wurtzite GaN (P63mc), Mn on Ga's site next to O on N's site, charge +1, spin 2, about Cs symmetry, nucleus: Ga with 4 N at 1.94 to 1.98 Å, 3.24 Å from the atom with the most spin
functional: hybrid DFT (HSE06)
remark: the isotropic part lacks core polarization
isotropic hf interaction constant a of ⁶⁹Ga: 15.2 MHz
b(⁶⁹Ga) (axial hf term, A∥ = a + 2b): 0.88 MHz

beta-Ga2O3 (C2/m), S on O's site next to a vacancy of O, charge +1, spin 1/2, on the O site with 3 Ga at a mean 1.91 Å and the O site with 3 Ga at a mean 1.91 Å, about C1 symmetry, nucleus: Ga with 3 O at 1.85 to 1.89 Å, with the most spin
functional: PBEsol on HSE06 geometries
remark: this charge is never the stable one; the isotropic part lacks core polarization
isotropic hf interaction constant a of ⁶⁹Ga: 1905 MHz
b(⁶⁹Ga) (axial hf term, A∥ = a + 2b): 52.3 MHz